DFT-r2SCAN run on wurtzite ZnO, (213̄0) face finished: surface energy = 1.17 J/m2
DFT-r2SCAN run on G-phase MnAl₁₂, (321) face finished: surface energy = 1.26 J/m2
DFT-r2SCAN run on Ga₈PbAs₆Te (F4̄3m, #216), (111) face finished: surface energy = 0.53 J/m2
DFT-r2SCAN run on Ni4AlAs3 (P-6m2), (10-12) surface, no spin finished: surface energy = 1.06 J/m2
DFT-r2SCAN run on LiCu2NbS4 (I-4), (001) surface finished: surface energy = 0.23 J/m2
DFT-r2SCAN run on Fe₄NiPt₂ (I4/mmm, #139), (105) face finished: surface energy = 2.07 J/m2
DFT-r2SCAN run on Mn₃Pd (P4̄m2, #115), (311) face finished: surface energy = 1.78 J/m2
DFT-PBEsol run on Ni5Pd2Cu (P4/mmm), (001) surface finished: surface energy = 1.91 J/m2
DFT-r2SCAN run on Mn2Co4B3 (Pmma), (311) surface finished: surface energy = 2.46 J/m2
DFT-r2SCAN run on Ta₃W (P4/mmm, #123), (112) face finished: surface energy = 2.98 J/m2
DFT-r2SCAN run on Na₅BO₄ (I222, #23), (211) face (remark: may be polar) finished: surface energy = 0.59 J/m2
DFT-r2SCAN run on orthorhombic YNiO₃ perovskite, (100) face finished: surface energy = 1.51 J/m2
DFT-r2SCAN run on cattierite (CoS₂), (210) face finished: surface energy = 0.90 J/m2
DFT-r2SCAN run on WMo₂B₂ (Cmmm, #65), (041) face finished: surface energy = 3.05 J/m2
DFT-r2SCAN run on Mn₂Fe₅GaN₈ (I4̄m2, #119), (301) face finished: surface energy = 1.54 J/m2
DFT-r2SCAN run on MnFe3PtB4 (P42mc), (111) surface finished: surface energy = 2.04 J/m2
DFT-r2SCAN run on Si₃N₄ (Imma, #74), (001) face (remark: may be polar) finished: surface energy = 2.33 J/m2 [expt.: Si3N4 (phase not stated): mean surface energy = 1.8 J/m² (clean powder)]
DFT-r2SCAN run on CaLa2Te4 (I-42d), (213) surface finished: surface energy = 0.50 J/m2
r2SCAN+rVV10 run on Co₂MnO₅(OH) (Pmn2₁, #31), (011) face finished: surface energy = 1.38 J/m2
DFT-r2SCAN run on LiMn₆O₁₂ (P2/m, #10), (101̄) face finished: surface energy = 0.61 J/m2
r2SCAN+rVV10 run on Ba₄P₂S (I4̄2d, #122), (112) face finished: surface energy = 0.68 J/m2
r2SCAN+rVV10 run on HgSe (P4₂/mnm, #136), (301) face (remark: perhaps lowered by a distortion) finished: surface energy = 0.19 J/m2
DFT-r2SCAN run on ZrNb₃Mn₄Si₄ (Pm, #6), (102) face finished: surface energy = 2.44 J/m2
r2SCAN+rVV10 run on GdBrCl (Pm, #6), (010) face finished: surface energy = 0.52 J/m2
DFT-r2SCAN run on Cs2BaI4 (R-3), (10-11) surface finished: surface energy = 0.13 J/m2
DFT-r2SCAN run on Sc2ZnAl3 (Fmmm), (100) surface finished: surface energy = 1.46 J/m2
DFT-r2SCAN run on Sc₄PtGa₃ (Amm2, #38), (211) face finished: surface energy = 1.26 J/m2
r2SCAN+rVV10 run on BaIn2BiSb (P2/m), (210) surface finished: surface energy = 0.44 J/m2
DFT-r2SCAN run on LiBi₂OsO₆ (R3, #146), (0001) face (remark: may be polar) finished: surface energy = 0.76 J/m2
DFT-r2SCAN run on PaMnCoSi2 (P4/nmm), (104) surface finished: surface energy = 1.92 J/m2
DFT-r2SCAN run on ZrTiMn₃Si (P6₃mc, #186), (112̄3) face finished: surface energy = 2.16 J/m2
DFT-r2SCAN run on Tb₄CoCd (F4̄3m, #216), (100) face, no spin finished: surface energy = 1.18 J/m2